First-principles data

## (101) surface of α-cristobalite SiO₂ bearing 4.9 single silanols per nm², with 0.6 HF per nm² added, recoil ejection of F from the surface, one trajectory with 8.628 eV imparted along the outward normal to F lying 1.62 Å below the uppermost atom and held to the surface by 1 F-Si bond, 1.63 nm² surface cell at 0 K
r2SCAN molecular dynamics results
highest force resisting the escape of F from the surface: 4.50 eV/Å
vertical rise Δz of F at maximum force: 0.45 angstrom
exit angle relative to the surface normal as the fluorine breaks free: 10 deg
kinetic energy of F parallel to the surface at the moment of escape: 0.03 eV
slab kinetic energy as the F atom clears the surface: 0.52 eV
maximum substrate atom displacement at the moment of F escape: 1.41 angstrom